- ZrGe$_{2}$ (Cmcm), (021) facet: DFT-r2SCAN electron work function 4.7 eV
- CaMgF$_{4}$ (P2$_{1}$/c): DFT-r2SCAN incompressibility 80 GPa
- WSeS (P$\bar{3}$m1): r2SCAN's bands fitted to HSE06's (with spin-orbit coupling) E$_{g}$ of the adopted band structure in HSE06 with spin-orbit interaction 1.33 eV
- Ba$_{3}$MoN$_{3}$ (P6$_{3}$/m): Boltzmann equation in the hybrid HSE06 relative weight of the Wigner coherence term in κ$_{lat}$ at 300 K (BTE with the HSE06 hybrid functional) 6.18 %, HSE06 mean relative line width of the phonon modes at 300 K from the Peierls-Boltzmann equation 3.85 %
- CaIn$_{2}$P$_{2}$ (P6$_{3}$/mmc): AMSET without the carriers' screening of phonons (r2SCAN's bands fitted to HSE06's, with spin-orbit coupling) Fröhlich scattering fraction for electrons in the impurity-free crystal at 600 K 96 %, n-type power factor anisotropy at 600 K (AMSET, best-axis peak over worst-axis value at the same doping) 4.3, n-type PF_max at 600 K (AMSET, best axis) 50.5 μW/(cm K²), electron conductivity σ$_{n}$ at 600 K (10¹⁹ electrons/cm³, AMSET) 95 S/cm, μ$_{e}$ (n = 10¹⁹ cm⁻³, 600 K, AMSET) 59 cm²/Vs
- MnCoGa (I4mm): DFT-r2SCAN mean interband contribution to Im ε between 800 and 2500 nm 9.4, mean absorption cross section per unit volume of a small sphere in water at wavelengths from 700 to 1350 nm 9.3 μm² per μm³, mean absorption cross section per unit volume of a small sphere in water at wavelengths from 400 to 700 nm 12.1 μm² per μm³
- kesterite-type ZnAg₂GeS₄: AMSET without the carriers' screening of phonons (r2SCAN's bands fitted to HSE06's, with spin-orbit coupling) AMSET hole drift mobility at T = 900 K 3 cm²/Vs, (S²σ)_max for hole doping (AMSET, T = 900 K) 10.9 μW/(cm K²), Seebeck coefficient calculated with AMSET at 900 K and a hole concentration of 10¹⁹ cm⁻³ 577 μV K⁻¹, maximum p-type thermoelectric figure of merit at 900 K (assumed κ$_{L}$) 0.71, AMSET hole mobility along the second-best axis at 900 K 3 cm²/Vs, Fröhlich scattering rate for holes in the pristine material at 900 K 346.9 per ps
- In$_{2}$TeS (P3m1): DFT-r2SCAN calculated Kane parameter E$_{p}$ for the transition across the lowest direct bandgap 1.01 eV
- CaAu$_{2}$Al (Pnma): G0W0 from r2SCAN G0W0 quasiparticle lifetime of electrons 2 eV above the Fermi level 7.7 fs, inelastic mean free path (IMFP) of 2 eV electrons from G₀W₀ 3.4 nm, inelastic mean free path (IMFP) of 5 eV electrons from G₀W₀ 0.5 nm, G0W0 hole lifetime at 2 eV 5.3 fs, hole λ$_{inel}$ (2 eV, G₀W₀) 3.3 nm
- Au2TeS2 (C2/m): r2SCAN+rVV10 mean atomic volume 21 Å³/atom
- C (Fd$\bar{3}$m), (331) facet: DFT-r2SCAN surface energy per unit area 5.2 J/m²; vs experimental value: C (diamond, Fd-3m): surface energy 5 J/m² (freshly cleaved, rounded value)
- GdMnO3 (Pnma), temperature: 300: Boltzmann equation in the hybrid HSE06 HSE06 mean relative line width of the phonon modes at 300 K from the Peierls-Boltzmann equation 2.01 %, relative weight of the Wigner coherence term in κ$_{lat}$ at 300 K (BTE with the HSE06 hybrid functional) 7.44 %
- Cu2MgSiSeS3 (Pmn21): r2SCAN+rVV10 mean atomic volume 19 Å³/atom
- CuInSeS (I2$_{1}$2$_{1}$2$_{1}$), gap: HSE06, wavelength: 1310, thickness: 500: r2SCAN with independent particles and HSE06's gap, at long wavelengths zero-frequency IPA refractive index n(0) 2.82, IPA birefringence Δn(0) in the static limit 0.047
- YMgIn (P-62m), (30-31) surface: DFT-r2SCAN surface energy per unit area 1.2 J/m²
- SrCu4Sn2 (I4/mcm): Ziman's formula (on r2SCAN's electron-phonon coupling, with PBEsol's spin-orbit correction) temperature coefficient of the phonon-limited resistivity at 300 K (r2SCAN, with any spin-orbit correction) 0.347 % per K
- CuMgVO$_{4}$ (Cmcm): r2SCAN+U mean atomic volume 11 Å³/atom
- aragonite (CaCO$_{3}$), (100) facet: DFT-r2SCAN surface energy per unit area 0.7 J/m²; vs experimental value: CaCO3 (R-3c): surface energy 0.23 J/m² (single crystal, 298 K)
- Al$_{2}$Te$_{2}$Se (Cc): r2SCAN+rVV10 shear modulus μ 20 GPa, Young's modulus 48 GPa
- PrZn5 (P6/mmm): DFT-r2SCAN (remark: 4f moments left out) magnetic moment per atom 0.0 μB/atom
- LiBeSb (P63mc): DFT-r2SCAN incompressibility 58 GPa
- Zr$_{4}$AsTe$_{5}$ (C2/m): the bands' velocities (r2SCAN, with PBEsol's spin-orbit correction) unscreened free-carrier plasma energy (r2SCAN meta-GGA, any SOC correction included) 2.14 eV
- TmSc$_{2}$Bi (Cmcm): r2SCAN, with independent particles film extinction coefficient at 365 nm 2.18, n (film, λ = 365 nm) 2.78
- Cu$_{2}$BeSnTe$_{4}$ (I$\bar{4}$), (100) facet: DFT-r2SCAN surface energy per unit area 0.5 J/m²